First-principles data

TaSe2, sheet, +2% uniaxial strain in its plane, at right angles to a shortest lattice vector, other dimensions held by DFT (PBE) (remark: without LO-TO splitting) → highest zone-center phonon 248 cm-1
Zn₄S₃Se (space group #6) by B3LYP → calculated band gap 3.3 eV
PbSO3 (space group P21/m), +1.5% biaxial strain in the (010) plane by LAK → hole mass (harmonic mean over directions) 2.634 m_e
Hg₂TeS (space group #123) by LDA+SOC (remark: doubtful) → density of states within about 0.2 eV of the Fermi level 0.748 states/eV per atom, mean Fermi velocity 4.110 10⁵ m/s
MnMoO₃F₂ (space group #63) by PBE+U → lattice constant a 3.663 Å, lattice constant b 10.54 Å, lattice constant c 10.03 Å
hcp Os, (112̄0) plane strained biaxially by +3% by r2SCAN meta-GGA → lowest optical phonon at the zone centre (negative if imaginary) 148.3 cm⁻¹
BaSrZr2O6 (space group Pmm2) by DFT (PBEsol) (remark: doubtful) → hole mass (harmonic mean over directions) 1.311 m_e
VReIr₆ (space group #187) by PET-OMat-S (machine-learned potential) → shear modulus (Hill average) 195.8 GPa, Young's modulus (Hill average) 497.9 GPa, elastic constant C11 635.8 GPa, elastic constant C12 243.1 GPa, elastic constant C13 197.1 GPa, elastic constant C33 723.3 GPa